First-principles data

| formula | system | functional | remark | result |
|---|---|---|---|---|
| Si(100)-(2×1) with Br-saturated dimers (1 Br on each dimer Si) | one impact of a neutral 15 eV Ar atom, incident along the normal, on a line that passes 0.93 Å from Br 2.1 Å above the top and 0.70 Å from Si at the top, slab at 0 K, depths below the host's highest atom, negative above it | r2SCAN molecular dynamics | one trajectory, not a mean | projectile depth after 1.3 fs -5.84 Å; projectile depth after 8.9 fs -5.19 Å; projectile depth after 16.6 fs -4.54 Å; projectile depth after 24.8 fs -3.90 Å; projectile depth after 33.1 fs -3.44 Å; projectile depth after 37.8 fs -3.31 Å |
| rearranged form of amorphous SiO2 with F | one impact of a neutral 5 eV H atom, incident along the normal, on a line that passes 0.56 Å from F 1.4 Å below the top and 0.92 Å from Si 2.3 Å below the top, slab at 0 K, depths below the host's highest atom, negative above it | r2SCAN molecular dynamics | one trajectory, not a mean; a learned potential made the glass | projectile depth after 13 fs 0.83 Å; projectile depth after 15.3 fs 0.72 Å; projectile depth after 22 fs 0.37 Å; projectile depth after 29.2 fs -0.09 Å; projectile depth after 37.5 fs -0.97 Å; projectile depth after 46.2 fs -2.36 Å |
| uncovered (-111) face of HfO2 in the monoclinic phase | one impact of a neutral 15 eV Ar atom, incident along the normal, aimed at a point 0.1 Å from the middle of the widest gap between the top atoms, on a line that passes 0.30 Å from O 2.0 Å below the top and 1.78 Å from Hf 1.5 Å below the top, slab at 0 K, depths below the host's highest atom, negative above it | r2SCAN molecular dynamics | one trajectory, not a mean | projectile depth after 1.3 fs -2.59 Å; projectile depth after 8.9 fs -1.94 Å; projectile depth after 16.6 fs -1.29 Å; projectile depth after 24.4 fs -0.64 Å; projectile depth after 33 fs 0.00 Å; projectile depth after 42.1 fs 0.47 Å |
| single-layer MoS2 | one impact of a neutral 25 eV Ar atom, incident along the normal, aimed at a point 0.1 Å from the highest Mo atom, on a line that passes 1.77 Å from S at the top and 1.80 Å from S at the top, slab at 0 K, depths below the host's highest atom, negative above it | r2SCAN molecular dynamics | one trajectory, not a mean | projectile depth after 1.2 fs -3.27 Å; projectile depth after 7.1 fs -2.62 Å; projectile depth after 13.1 fs -1.97 Å; projectile depth after 19.4 fs -1.33 Å; projectile depth after 27 fs -0.70 Å; projectile depth after 38.4 fs -0.18 Å |
| bare Pt(111) surface | one impact of a neutral 14.3 eV Xe atom, incident at 45° from the normal, on a line that passes 1.72 Å from Pt at the top and 1.99 Å from Pt at the top, slab at 0 K, depths below the host's highest atom, negative above it | r2SCAN molecular dynamics | one trajectory, not a mean | projectile depth after 1.3 fs -4.30 Å; projectile depth after 16.5 fs -3.80 Å; projectile depth after 30.6 fs -3.34 Å; projectile depth after 44.8 fs -2.88 Å; projectile depth after 59 fs -2.42 Å; projectile depth after 73.9 fs -2.00 Å |
| bare W(110) surface | one impact of a neutral 50 eV Ar atom, incident along the normal, aimed at a point 0.1 Å from the highest W atom, on a line that passes 0.10 Å from W at the top and 1.48 Å from W 2.1 Å below the top, slab at 0 K, depths below the host's highest atom, negative above it | r2SCAN molecular dynamics | one trajectory, not a mean | projectile depth after 0.8 fs -4.27 Å; projectile depth after 5 fs -3.62 Å; projectile depth after 9.2 fs -2.97 Å; projectile depth after 13.4 fs -2.32 Å; projectile depth after 17.7 fs -1.68 Å; projectile depth after 21.8 fs -1.28 Å |
| bare Ru(0001) surface | one impact of a neutral 25 eV F atom, incident along the normal, aimed at a point 0.1 Å from the highest Ru atom, on a line that passes 0.10 Å from Ru at the top and 1.48 Å from Ru 2.0 Å below the top, slab at 0 K, depths below the host's highest atom, negative above it | r2SCAN molecular dynamics | one trajectory, not a mean | projectile depth after 0.5 fs -2.96 Å; projectile depth after 4.3 fs -2.33 Å; projectile depth after 8 fs -1.70 Å; projectile depth after 12.4 fs -1.14 Å; projectile depth after 14.6 fs -1.20 Å; projectile depth after 20.1 fs -1.83 Å |
| graphite(0001) | one impact of a neutral 48 eV Ar atom, incident along the normal, on a line that passes 0.70 Å from C at the top and 0.72 Å from C at the top, slab at 0 K, depths below the host's highest atom, negative above it | r2SCAN molecular dynamics | one trajectory, not a mean | projectile depth after 34.9 fs -0.04 Å; projectile depth after 70.6 fs 0.49 Å; projectile depth after 102.9 fs -0.81 Å; projectile depth after 113.1 fs -1.45 Å; projectile depth after 122.9 fs -2.08 Å; projectile depth after 141.9 fs -3.31 Å |
| bare Mo(110) surface | one impact of a neutral 5 eV H atom, incident along the normal, aimed at a point 0.1 Å from the highest Mo atom, on a line that passes 0.10 Å from Mo at the top and 1.47 Å from Mo 2.1 Å below the top, slab at 0 K, depths below the host's highest atom, negative above it | r2SCAN molecular dynamics | one trajectory, not a mean; leaves out the loss to the electrons, which may be larger | projectile depth after 0.3 fs -2.81 Å; projectile depth after 2.1 fs -2.18 Å; projectile depth after 3.8 fs -1.54 Å; projectile depth after 5.9 fs -1.06 Å; projectile depth after 6.8 fs -1.22 Å; projectile depth after 8.7 fs -1.85 Å |
| bare Cu(111) surface | one impact of a neutral 25 eV Ar atom, incident along the normal, on a line that passes 1.39 Å from Cu at the top and 1.43 Å from Cu at the top, slab at 0 K, depths below the host's highest atom, negative above it | r2SCAN molecular dynamics | one trajectory, not a mean | projectile depth after 1.2 fs -3.72 Å; projectile depth after 7.1 fs -3.07 Å; projectile depth after 13 fs -2.42 Å; projectile depth after 19.1 fs -1.77 Å; projectile depth after 25.5 fs -1.13 Å; projectile depth after 30.1 fs -0.76 Å |
| amorphous Si3N4 with NH2 and NH (rearranged configuration) | one impact of a neutral 25 eV Ar atom, incident along the normal, aimed at a point 0.1 Å from the middle of the widest gap between the top atoms, on a line that passes 1.87 Å from H 2.1 Å below the top and 0.54 Å from N 3.1 Å below the top, slab at 0 K, depths below the host's highest atom, negative above it | r2SCAN molecular dynamics | one trajectory, not a mean; a learned potential made the glass | projectile depth after 40.5 fs 2.60 Å; projectile depth after 56.4 fs 3.07 Å; projectile depth after 134.4 fs 2.94 Å; projectile depth after 194.3 fs 1.44 Å; projectile depth after 239.2 fs 0.05 Å; projectile depth after 298.7 fs -2.01 Å |
| bare (100) face of Si0.5Ge0.5 reconstructed into a p(2×2) pattern of tilted dimers | one impact of a neutral 25 eV Ar atom, incident along the normal, aimed at a point 0.1 Å from the highest atom, which is Ge, on a line that passes 0.09 Å from Ge at the top and 1.84 Å from Ge 1.7 Å below the top, slab at 0 K, depths below the host's highest atom, negative above it | r2SCAN molecular dynamics | one trajectory, not a mean | projectile depth after 1.2 fs -3.87 Å; projectile depth after 7.1 fs -3.22 Å; projectile depth after 13.1 fs -2.57 Å; projectile depth after 19.2 fs -1.93 Å; projectile depth after 26.6 fs -1.34 Å; projectile depth after 31.3 fs -1.27 Å |